Q: What does rev-vdW-DF2 give for the surface reaction HCl_ad → Cl_ad + H_ad on the Ni termination of δ-Ni₂Si(100) (unit cell with b < a < c) (remark: the saddle is mainly another motion than the bond's breaking)?
A: The length of the breaking Cl-H bond in the transition state is 1.34 angstrom, the ν‡ (magnitude of the imaginary frequency, fixed slab) is 273 cm-1, the net Bader charge of the adsorbate at the transition state is -0.02 e and the ZPE(TS) − ZPE(reactant state) is -0.05 eV.

Q: What does optB88-vdW on rev-vdW-DF2 geometries give for an ordered monolayer of the alcohol C18H38O (R-OH → RO* + ½ H2, R = octadecyl) on pristine W(110) (4.04 molecules/nm², 2 per cell) (remark: not checked against measurements)?
A: The per-molecule reaction energy ΔE_r (from the uncoated surface and gaseous reactant, ΔE_r < 0 favorable) is -3.64 eV.

Q: What does r²SCAN on r²SCAN+rVV10 geometries give for a surface O atom (bonded to 2 Si, and to Al of the adsorbate; 1.5 Å below the adsorbate-free surface's top heavy atom) beside intact adsorbed AlCl3 on a-SiO₂ (4.1 Si-CH₃/nm²) (at a coverage of 0.69/nm²) (remark: one small patch, and a learned potential made the glass)?
A: The Q_Bader of O (ground state) is -1.66 e and the Bader charge on core-ionised O, counting the hole's positive charge is -0.96 e.

Q: What does PBE0-D3(BJ)//ωB97X-D3(BJ) give for the gas-phase dissociative electron attachment e⁻ + Zn(CH2tBu)Cl → Zn(CH2tBu)⁻ + Cl (remark: not checked against measurements)?
A: The reaction threshold energy from thermochemistry at 0 K is 3.84 eV.

Task: estimate the transition-state theory on PBEsol result for a single Ru adatom at a B step (with a triangular microfacet) of Ru(0001), with Cu in every third edge site (remark: the same calculation in r2SCAN+rVV10 missed its lab check on barriers; functionals disagree on its spin; the added element's arrangement is assumed).
Answer: per-path rate constant for interlayer hopping down the step at 25 °C 0.039 s⁻¹, per-path rate constant for interlayer hopping down the step at 100 °C 24 s⁻¹, per-path rate constant for interlayer hopping down the step at 250 °C 35000 s⁻¹ and per-path rate constant for interlayer hopping down the step at 400 °C 2e+06 s⁻¹

Q: What does PBEsol give for (110) cleavage through a layer of substitutional Ge on Fe sites in cubic Fe in #229 (Γ_Ge = 4.55 nm⁻² (1 per 4 primitive 2D cells), cell charge q = 0, cleaved between atomic planes spaced by 1.97 Å) (remark: not checked against measurements)?
A: The relaxed W_sep (total for the two surfaces) is 4.91 J m-2.

Q: What does rev-vdW-DF2 give for the band of the O-H stretch of OH bonded to two Hf (one mode per cell) at the reacting site before the step O-HfCl3* + H2O → O-HfCl2(OH)* + HCl (earlier: HfCl4 binds at O-H and loses Cl as HCl) on hydroxylated (1̄11) surface of monoclinic HfO₂ with 2.3 terminal OH/nm² and 2.3 bridging OH/nm² (supercell cross-section 1.3 nm²) (remark: such values missed their lab check in r2SCAN+rVV10)?
A: The harmonic frequency is 3654 cm-1.

Q: What does r²SCAN give for an In atom (bonded to 6 O; 3.84 Å from the defect) at interstitial H (charge -1; as H on metal; nearest metals Ga at 1.6 Å, In at 2.1 Å, Ga at 2.9 Å, Ga at 3.3 Å and Ga at 3.7 Å) in In-Ga-Zn oxide (amorphous, 2:1:1 metal atomic ratio) (remark: such values missed their lab check, which had only other elements; a learned potential made the glass; usually not the lowest form at this charge; includes a lasting rearrangement of the glass; the sign means little, as η is near 1)?
A: The ¹¹⁵In NQCC (C_Q) is -108 MHz and the asymmetry parameter η of the electric field gradient tensor is 0.98.

Task: estimate the RPBE result for Mo-doped Σ5 (310)[001] symmetric tilt grain boundary in fcc Cu (solute concentration per unit boundary area: 1.24 nm⁻²) (remark: the same calculation in r2SCAN missed its lab check).
Answer: segregation energy at the most stable site, relative to the most stable site in bulk Cu (negative = bound) -0.54 eV

Task: estimate the HSE06 result for an O vacancy near the (112̄0)-oriented 4H-SiC/SiO₂ interface (2-coordinated site (all Si) in amorphous SiO₂, 0.6 Å away from interface 1) (remark: one site in one model).
Answer: net spin moment of the cell at charge +2 0.00 Bohr magnetons and d_min(Si–Si) across the vacancy, q = +2 3.73 angstrom

Q: What does HSE06 give for the tetragonal (P42/nmc) phase of HfO₂ doped with Y on 6.25% of cation sites, with 1.56% of the O sites vacant for charge compensation (σ = 0, single SQS configuration, Hf₃₀Y₂O₆₃) (remark: the same calculation in r2SCAN+rVV10 missed its lab check; the tetragonal cell is distorted, and is tetragonal only on average; linear only in small fields; functionals disagree widely)?
A: The average clamped static dielectric constant is 36.7, the lowest principal static dielectric constant at constant strain is 20.5, the middle principal static relative permittivity at fixed strain is 38.4 and the largest principal static ε_r at constant strain is 51.3.

Task: estimate the HSE06 + Boltzmann transport with a constant relaxation time result for tetragonal Ge₂Lu₂Mg in #127 (r2SCAN-relaxed structure) (remark: the same calculation in r2SCAN missed its lab check on Hall coefficients for a constant mean free path).
Answer: low-field ordinary Hall constant at 295 K for a field applied along the a direction (positive if hole-like) -2.50 ×10⁻¹⁰ m³/C, normal Hall coefficient at 295 K in a weak magnetic field parallel to c (negative for n-type conduction) 14.8 ×10⁻¹⁰ m³/C and direction-averaged ordinary low-field Hall coefficient R_H at 295 K (negative for electrons) 3.29 ×10⁻¹⁰ m³/C

Q: What does HISS give for interstitial Fe in 4H-SiC in P63mc (net spin 2 μB at charge +2 and 3 μB at charge +1, in a metastable form at charge +2) (remark: a lower electronic state was found; such barriers missed their lab check, and real ones can be far lower)?
A: The activation barrier for capture of a hole at charge +1, Marcus model is 0.00 eV.

Q: What does rev-vdW-DF2 give for CCHCHC(C)O on Ir(211)?
A: The minimum bond length from adsorbed-species carbon to surface iridium is 2.02 angstrom, the minimum bond length from adsorbed-species oxygen to surface iridium is 2.08 angstrom, the r_max(C–C), adsorbate-internal bonds is 1.47 angstrom, the longest carbon-hydrogen bond length in the adsorbate is 1.10 angstrom and the adsorbate C–O bond length is 1.32 angstrom.

Q: What does r²SCAN give for an O atom (bonded to 3 In and 1 Zn; 3.92 Å from the defect) at interstitial H (charge +1; as a hydroxyl; nearest metals Zn at 2.3 Å, In at 2.6 Å, In at 2.8 Å, In at 2.9 Å and Zn at 3.2 Å) in amorphous InZnO_x (In/Zn = 1/2) (remark: such values missed their lab check; a learned potential made the glass)?
A: The ¹⁷O quadrupole coupling C_Q (eQV_zz/h) is -2.86 MHz and the asymmetry parameter η of the electric field gradient tensor is 0.34.

Task: estimate the r²SCAN with HSE06 band edges result for W in an interstitial position in monoclinic ordered Ga₀.₁₂₅Al₀.₈₇₅N in #8 (chemically ordered alloy) (remark: a lower state may be missing; such peaks were too low in GaN).
Answer: peak emission energy E_em for hole capture at charge +1 (if radiative) 2.04 eV

Q: What does LAK on r²SCAN geometries give for an O atom (bonded to 3 In and 1 Ga; 3.06 Å from the defect) at an O vacancy holding one H (charge -1; as H on metal; the missing O was bonded to 1 In and 2 Ga; nearest metals Ga at 1.7 Å, Ga at 1.9 Å, In at 2.0 Å, In at 3.2 Å and Ga at 3.2 Å) in amorphous InGaO_x (In/Ga = 3/1) (remark: such values missed their lab check; a learned potential made the glass; it may ionize in a larger cell; metals trap two of the electrons, and in HSE06 such forms are almost never as stable as charge +1)?
A: The ¹⁷O quadrupole coupling C_Q (eQV_zz/h) is 2.82 MHz.

Task: estimate the r²SCAN+rVV10 result for wurtzite AlN containing 8.33 at.% indium relative to total cations ((0001) film, biaxial strain ε = +2%, one Al₄₄In₄N₄₈ quasirandom cell, no domain walls) (remark: not checked against measurements).
Answer: elastic constant C11 351 GPa, elastic constant C12 110 GPa, elastic constant C13 104 GPa, elastic constant C33 317 GPa and elastic constant C44 119 GPa

Task: estimate the HSE06 on r²SCAN geometries result for ZnO:In (P63mc, [In] = 1.2×10²¹ cm⁻³, 2.78% of Zn sites) (periodically repeated neutral dopants, lattice constants fixed at the undoped r2SCAN values, no SOC) (remark: this method missed its lab check).
Answer: theoretical change in E_g with doping (host-like valence edge to host-like conduction edge) -0.242 eV

Q: What does PBE0-D3(BJ)//ωB97X-D3(BJ) give for the gas-phase reaction Si(CH3)2(N(CH3)2)2 + SiCl(OSiH3)3 → SiCl(CH3)2(N(CH3)2) + Si(OSiH3)3(N(CH3)2) (second reactant: a molecular model of a chloride; surface modeled: silica) (remark: not checked against measurements)?
A: The molar reaction enthalpy Δ_rH at T = 298 K is -27.3 kJ/mol.

Q: What does r²SCAN on HSE06 geometries give for a defect pair of a C atom occupying a N lattice site and a N vacancy defect in sinoite (N₂OSi₂) (charge +3, spin 1/2, about C1 symmetry, nucleus: Si with 1 O at 1.56 Å, 1 N at 1.64 Å and 1 C at 1.75 Å, 1.75 Å from the atom with the most spin)?
A: The Voronoi spin population of the atom is 0.011 electrons.

Q: What does rev-vdW-DF2 give for Ta(C2H4)Cl4 adsorbed on Al-terminated Al3Ta(110)?
A: The net QTAIM charge on the adsorbate is -2.02 e, the adsorption-induced work function change at a coverage of one adsorbate per 1.4 nm² is 0.90 eV and the highest harmonic vibrational frequency of the adsorbate is 3062 cm-1.

Q: What does PBEsol give for pseudomorphic V on Ti(0001) (remark: the same calculation in r2SCAN+rVV10 missed its lab check on wetting; the slab's magnetism may be an artefact; a layer relaxed to another structure in this method)?
A: The energy per atom to add ML 1, referenced to strain-free bulk metal (negative if wetting) is 0.60 eV, the layer-resolved formation energy per atom, ML 2, relative to unstrained bulk metal is -0.10 eV, the layer-resolved formation energy per atom, ML 3, relative to unstrained bulk metal is 0.32 eV, the formation energy of the first monolayer per unit area, from the bulk metal and the bare substrate is 1.32 J m-2 and the energy of the substrate-capped first monolayer relative to the uncapped overlayer, per film atom is -0.31 eV.

Task: estimate the dielectric-dependent range-separated hybrid r²SCAN result for Ti on Hf's site in free-standing monolayer 1T-HfS2 (remark: a charge is only barely stable).
Answer: ground-state charge for electron chemical potential at midgap 0.00 e, most positive stable charge state 2 e and most negative stable charge state -2 e

Q: What does PBEsol give for wurtzite AlN containing 33.3 at.% indium relative to total cations (σ = 0, single SQS configuration, Al₃₂In₁₆N₄₈)?
A: The low-frequency dielectric constant for E ⊥ c, clamped cell is 9.70 and the static dielectric constant along c at fixed strain is 11.14.

Task: estimate the RPBE//r²SCAN+rVV10 result for the reaction HCl(g) → Cl(surface) + 1/2 H2(g) on rearranged form of bare C54-TiSi2(001), after adsorbing 0.6 Cl per nm² (1.57 nm^2 surface supercell) (remark: not checked against measurements; a rebuilt layer, which a real surface needn't reach).
Answer: mean ΔE_rxn from zero up to this coverage -1.13 eV

Task: estimate the r²SCAN+rVV10 result for HfCl4 adsorbed on Si(100)-(2×1) with two H per dimer, one on each dimer atom (simulation cell cross-section 1.18 nm²).
Answer: change in the cell's dipole moment on adsorption (positive if its positive end points outward) -0.26 e Å, zero-point energy (ZPE) contribution to the adsorption energy 0.01 eV and harmonic ΔS of adsorption at 250 °C and 1 bar -160 J/(mol K)

Task: estimate the r²SCAN+rVV10 result for the reaction [C4H9S]* + MoO2Cl2 → Cl* + [C4H9S]MoO2Cl at a full inhibitor layer of butanethiol (bound by BuSH + OH* → C4H9S* + H2O; 5.2 per nm²), less one molecule per cell, on a-InGaZnO₄ (6.9 OH/nm²) (simulation cell cross-section 1.16 nm²) (remark: not checked against measurements; one patch of a glass that a learned potential made; the separated products may be too high; the slab has a lower form).
Answer: overall reaction energy, separated reactants to separated products 0.14 eV

Q: What does HISS give for an O vacancy near the interface of amorphous SiO2 on amorphous InGaZnO4 (2.2 Å into the amorphous InGaZnO4 from interface 2, at a site bonded to 1 Ga + 2 Zn) (remark: one site in one model; a metastable level in HSE06; the glass itself may hold the carrier; the same calculation in HSE06 missed its lab check)?
A: The (+1/0) charge transition level above the VBM of amorphous InGaZnO₄ is 2.72 eV.

Task: estimate the a collision-limit estimate on r²SCAN-D4//PBE0-D3(BJ) result for the gas-phase reaction AgCp → Ag + Cp (remark: not checked against measurements).
Answer: common logarithm of an upper bound on the high-pressure-limit rate constant in s⁻¹ at 200 °C 0.1, common logarithm of an upper bound on the high-pressure-limit rate constant in s⁻¹ at 300 °C 2.9 and common logarithm of an upper bound on the high-pressure-limit rate constant in s⁻¹ at 400 °C 4.9

Q: What does HSE06 on r²SCAN geometries give for the (111) CTB in cubic SZn in #216 (twin of rotation type, equibiaxial in-plane tensile strain of 2%)?
A: The electron potential-energy step across the fault, towards the cation face is 0.028 eV.

Q: What does scalar-relativistic r²SCAN give for the Ni–Hg pair (neutral atoms, isolated) (lowest state found, head-on (180° c.m. scattering), c.m. energies) (remark: not checked against measurements)?
A: The distance of closest approach at 1000 eV is 0.661 angstrom and the distance of closest approach at 3000 eV is 0.4857 angstrom.